First-principles data

compound & space group & system & theory & result \\
\hline
Cu2MgSiTe3Se & Cm & - & r2SCAN+rVV10 & D$_{calc}$ 5.15 g/cm³; energy above the convex hull of competing phases 69 meV per atom; cohesive energy (E$_{coh}$) 3.52 eV atom⁻¹ \\
Y2TiN3 & Immm & - & PBEsol & incompressibility 199 GPa \\
Ta$_{3}$WRu & Cmcm & - & r2SCAN & cell volume per atom 16.6 Å³ per atom \\
HgAl$_{2}$S$_{4}$(100) surface & Fd-3m & - & r2SCAN & surface energy γ 0.53 J/m² \\
fluorite-type PtIn$_{2}$(111) surface & - & - & r2SCAN+rVV10 & surface energy γ 1.08 J/m² \\
Zr$_{2}$N & P-3m1 & - & r2SCAN & D$_{calc}$ 6.65 g/cm³; energy above the convex hull of competing phases 38 meV per atom; cohesive energy (E$_{coh}$) 6.73 eV atom⁻¹; density of states at the Fermi energy 0.63 per eV per atom \\
MgTi$_{5}$N$_{6}$ & C2/m & single arsenic impurity atom & r2SCAN & E$_{sol}$(As_N) 3.49 eV; E$_{sol}$(As_N) at the solubility limit 4.83 eV; volume change per As atom substituting for N 15.3 Å3 \\
Pr$_{2}$CuGa$_{3}$ & P3m1 & - & r2SCAN & incompressibility 65 GPa \\